Calculated properties

interstitial O$_2$ in amorphous InGaZnO_x (In:Ga:Zn = 3:2:1), charge -2, as a peroxide ion, with O bonded to In at 2.27 Å, In at 2.28 Å, and O bonded to In at 2.32 Å, In at 2.36 Å | r²SCAN (remark: a learned potential made the glass) | d(O–O) 1.492 Å | highest local vibrational mode frequency of the defect (harmonic, frozen host) 840 cm⁻¹ | mean Bader charge on those oxygen atoms -0.71 e
O interstitial defect in amorphous Ga$_2$O$_3$, charge 0, as a peroxide ion, with O bonded to Ga at 1.97 Å, Ga at 1.98 Å, and O bonded to Ga at 1.94 Å, Ga at 1.95 Å | r²SCAN (remark: a learned potential made the glass) | d(O–O) 1.462 Å | highest local vibrational mode frequency of the defect (harmonic, frozen host) 892 cm⁻¹ | mean Bader charge on those oxygen atoms -0.72 e